1. an extra Mo atom in borophosphosilicate glass with three B and two P to 14 Si, charge +3, Fermi level at mid-gap, mean over cells' lowest sites: r²SCAN+rVV10 on r²SCAN geometries (remark: not checked against measurements; the glass is a bond-switching model) solution energy with bulk molybdenum as the reference state 6.50 eV, solution energy referenced to the isolated Mo atom 0.52 eV
2. HfZrO4 (Pc), Mg on Hf's site next to Y on Zr's site, an ordered alloy, in its lowest form at each charge: HSE06 (remark: the pair may not be bound; its two charges lie on unlike sites or axes; not checked against measurements) (−3/−1) CTL above the VBM 1.35 eV, d(E$_T$ − E$_V$)/dp, -1/-3 level 7 meV/GPa, d(E$_C$ − E$_T$)/dp, -1/-3 level 4 meV/GPa
3. In-Ga-Zn oxide (amorphous, 5:1:6 metal atomic ratio), Zn atom (with a share of the trapped electrons; neighbours O at 1.93, 1.95 and 2.40 Å; nearest metal Ga at 2.42 Å; 1.56 Å from the defect) at an O vacancy with one H 2.0 Å away (charge -1; as H on metal; the missing O was bonded to 1 In, 1 Ga and 1 Zn; the metals nearest to the vacant site are Zn at 1.6 Å, Ga at 1.7 Å, In at 2.3 Å, Zn at 3.4 Å and In at 3.4 Å): r²SCAN (remark: a learned potential made the glass; it may ionize in a larger cell; metals trap two of the electrons, and in HSE06 such forms are almost never as stable as charge +1) excess s-electron population in the atomic sphere over that of the same atom in the absence of the defect 0.06
4. excess boron atom in a-TiSi, in one cell, at the highest saddle of the easiest endless path, with nearby atoms Si 1.96, Ti 2.06, Ti 2.21, Ti 2.28, Ti 2.33 Å away, without zero-point energy: r²SCAN (remark: not checked against measurements; the chain of hops may not join up in DFT; for H in metallic glasses such barriers are mostly above the measured ones; a learned potential made the glass) permeation activation energy per atom, referred to the α-rhombohedral B reference state 1.51 eV, activation energy for diffusion 2.19 eV